DFT results

compound  symmetry  case  method  remark  result  lab value
Cu2AuSn  Fm-3m  on the lattice of Cu2NiSn  DFT (LDA)  -  density of states within about 0.2 eV of the Fermi energy 0.204 states/eV per atom; average vF 12.81 10⁵ m/s  -
MoFeGa  I4mm  -  DFT (PBEsol)  doubtful  V/N 13 Å³ per atom  -
potassium stannate  Pnma  +4.5% biaxial strain in the (100) plane  PBE0@PBE  doubtful: the step to a band edge, which was taken from another method's bands, may not hold here  calculated VBM–CBM gap 4.5 eV  -
ordered InP0.5As0.5  P-4m2  at 1 GPa  TPSS  -  V/N 27 Å³ per atom  -
hcp Ta  P63/mmc  -  DFT (PBE)  -  density of states within about 0.2 eV of the Fermi energy 1.289 states/eV per atom; average vF 4.809 10⁵ m/s  -
W3MoSe5Te3  Pm  +5.4% shear strain between [010] and [001]  DFT (PBE)  doubtful  direction-averaged hole mass mh (harmonic mean) 1.038 m₀  -
B1 chromium nitride  -  -  PW91  not the ground state  net magnetization 1.0 Bohr magnetons per atom  -
zirconium disulfide  -  sheet  HSE06@PBE  -  ionization potential 7.0 eV  -
NiPt  P4/mmm  on the lattice of NiFe  DFT (r2SCAN)  -  net magnetization 0.5 Bohr magnetons per atom  unstrained NiPt (disordered, Fm-3m): saturation moment per atom 0.25 μB (disordered, vibrating sample magnetometer)
ordered NiGe0.25Si0.75  Pm  -  SevenNet-0 (machine-learned potential)  without LO-TO splitting  top zone-centre optical mode 348 cm^-1  -
Sc5N4P  I4/m  +1.5% biaxial strain in the (001) plane  DFT (PBE)  -  cell length a 7.498 angstrom; c 4.725 angstrom; density 3.898 g/cm3; average nearest-neighbor distance 2.226 angstrom; minimum distance from P to its nearest neighbors 2.362 angstrom; longest P bond length in the first coordination shell 2.547 angstrom  -
Sn2Cd3Se4Te  I4mm  on the lattice of Sn2Ge3Se4Te  DFT (LDA)  -  density of states within about 0.2 eV of the Fermi energy 0.157 states/eV per atom  -